Computed values

Within r2SCAN+U+rVV10, the (0001) NiVTcO<sub>7</sub> surface in R-3 is found to have a semilocal ionisation energy of 8.90 eV and a semilocal electron affinity of 6.50 eV.

the (010) BaAlON surface in Cmce was studied in r2SCAN+rVV10, where its semilocal ionisation energy equals 1.53 eV and its semilocal electron affinity equals -0.89 eV.

Within r2SCAN+rVV10, the (100) Ba<sub>2</sub>Bi<sub>2</sub>O<sub>7</sub> surface in Imma (against: TiO2) is found to have a semilocal ionisation energy of 4.86 eV and a semilocal electron affinity of 4.24 eV.

the (001) HgZn<sub>2</sub>(SeH)Se<sub>2</sub>Cl surface in P2<sub>1</sub>/m was studied in r2SCAN+rVV10, where its semilocal ionisation energy equals 5.56 eV and its semilocal electron affinity equals 4.15 eV.

Within r2SCAN+rVV10, the (100) Sn<sub>2</sub>GeS<sub>3</sub> surface in Pnma (against: TiO2) is found to have a semilocal ionisation energy of 4.78 eV and a semilocal electron affinity of 3.77 eV.

The (0001) surface of Ag2HfCl6 in R-3 was studied in r2SCAN+rVV10, where its semilocal ionisation energy equals 7.45 eV and its semilocal electron affinity equals 3.96 eV.

Within r2SCAN+rVV10, the (010) WO<sub>3</sub> surface in Pnma is found to have a semilocal ionisation energy of 9.01 eV and a semilocal electron affinity of 7.32 eV. In experiments on WO3 (P21/c), the electron affinity is 6.4 eV.

SnBaF6 (11-20) in #148 (against: Si) was studied in r2SCAN+rVV10, where its semilocal ionisation energy equals 9.99 eV and its semilocal electron affinity equals 3.64 eV.

the (20-1) BSe surface in C2/m was studied in r2SCAN+rVV10, where its semilocal ionisation energy equals 5.09 eV and its semilocal electron affinity equals 2.84 eV.

the (001) Mg<sub>2</sub>ZnO<sub>3</sub> surface in Immm was studied in r2SCAN, where its semilocal ionisation energy equals 5.09 eV and its semilocal electron affinity equals 1.46 eV.

The (001) surface of SrCa3O2(O2)2 in P4/nmm was studied in r2SCAN+rVV10 (remark: the crystal distorts in a learned potential), where its semilocal ionisation energy equals 5.27 eV and its semilocal electron affinity equals 2.00 eV.

Within r2SCAN+rVV10, the (010) HgF<sub>2</sub>·H<sub>2</sub>O surface in P-1 is found to have a semilocal ionisation energy of 8.07 eV and a semilocal electron affinity of 5.80 eV.

Within r2SCAN+rVV10, the (010) Pb<sub>3</sub>ZrTi<sub>2</sub>O<sub>12</sub> surface in P2/c is found to have a semilocal ionisation energy of 7.62 eV and a semilocal electron affinity of 6.47 eV.

the (21-34) La<sub>3</sub>ScO<sub>6</sub> surface in R-3 was studied in r2SCAN, where its semilocal ionisation energy equals 4.73 eV and its semilocal electron affinity equals 0.22 eV.

Within r2SCAN+rVV10, the (101) surface of Li3TlF6 in P21/c (remark: about 0.5 eV less on a face of like energy) is found to have a semilocal ionisation energy of 9.30 eV and a semilocal electron affinity of 5.25 eV.

Within r2SCAN+rVV10, the CsZn2AlTe4(010) surface in C2221, No. 20 is found to have a semilocal ionisation energy of 1.71 eV and a semilocal electron affinity of -0.01 eV.

Within r2SCAN+rVV10, the (010) Cd(OH)F surface in Pnma (atoms: as cut, against: Si) is found to have a semilocal ionisation energy of 7.05 eV and a semilocal electron affinity of 4.56 eV.

the (0001) Hg<sub>2</sub>PdAu<sub>2</sub>F<sub>18</sub> surface in P-3 was studied in r2SCAN+rVV10, where its semilocal ionisation energy equals 10.43 eV and its semilocal electron affinity equals 8.37 eV.

The (11-20) surface of MgBe2N2 in P-3m1 (atoms: as cut) was studied in r2SCAN+rVV10, where its semilocal ionisation energy equals 5.34 eV and its semilocal electron affinity equals 0.58 eV.

The (10-10) surface of LaNb3O9 in P63/m was studied in r2SCAN, where its semilocal ionisation energy equals 8.01 eV and its semilocal electron affinity equals 4.14 eV.

The (110) surface of Th2FeNiSb2 in I-42d was studied in r2SCAN+rVV10, where its semilocal ionisation energy equals 3.63 eV and its semilocal electron affinity equals 3.03 eV.

Within r2SCAN+rVV10, the (0001) GaAl<sub>2</sub>Se<sub>2</sub>S<sub>2</sub> surface in P-3m1 is found to have a semilocal ionisation energy of 7.47 eV and a semilocal electron affinity of 5.63 eV.

the (211) pyrochlore Gd<sub>2</sub>Hf<sub>2</sub>O<sub>7</sub> surface (against: SiC) was studied in r2SCAN (remark: a learned potential puts a cut that couldn't be used 0.49 J/m² lower), where its semilocal ionisation energy equals 5.90 eV and its semilocal electron affinity equals 1.94 eV.

Within r2SCAN+rVV10, the (001) BiInF<sub>8</sub> surface in C2/m is found to have a semilocal ionisation energy of 10.95 eV and a semilocal electron affinity of 7.33 eV.